Simulation summary

## palladium tin antimonide Pd4SnSb3 [Imm2, No. 44]
r2SCAN meta-GGA results
magnetic moment: 0.00 μB/atom